formula  space group  case  functional  remark  result
Sc9Hf2Zr  No. 71  -2.25% uniaxial strain along [010], other dimensions held  DFT-PBEsol  without LO-TO splitting  highest-frequency Γ mode without LO–TO splitting 214 cm⁻¹
TaPtGa  F-43m  -  DFT (LDA)  -  m_e* 0.17 m₀
PtRh2Cd  No. 65  -  DFT-PBEsol  -  polycrystalline transverse sound velocity 2.471 km/s; elastic Debye temperature θ_D 334.6 K
AuGaSe2  I-42m  -  DFT-PBEsol  -  direction-averaged optical dielectric constant 8.291; polarization-averaged long-wavelength refractive index 2.879
Sb3Te2  No. 166  -  WC  doubtful: it relaxed to a cell whose proportions differ from the given one's by over 8%  lowest zone-centre optic mode frequency (negative when imaginary) 56.29 cm⁻¹
tetragonal SiS2  I-42d  -  DFT (r2SCAN)  -  calculated band gap E_g 3.55 eV
InSeS  No. 14  -  DFT (LDA)  -  volume per atom 24.7 Å3/atom
double perovskite strontium aluminum niobate  -  +0.5% biaxial strain in the (110) plane  MACE-MPA-0 (machine-learned potential)  -  E_strain 0.631 meV per atom; average in-plane stress (tensile positive) 1.643 GPa
VBiO5  No. 15  on the lattice of VSbO5  PET-OMAD-S (machine-learned potential)  without LO-TO splitting  highest-frequency Γ mode without LO–TO splitting 886 cm⁻¹
InAlPAs  No. 160  +1% biaxial strain in the (0001) plane, other dimensions held  DFT-PBEsol  -  E_strain 2.454 meV per atom; average in-plane stress (tensile positive) 1.625 GPa
InAl4N5  No. 82  -  PET-OMAD-S (machine-learned potential)  -  formation energy -1.17 eV/atom
Sr2CdO3  No. 44  -  hybrid DFT (HSE06)  -  m_e* 0.34 m₀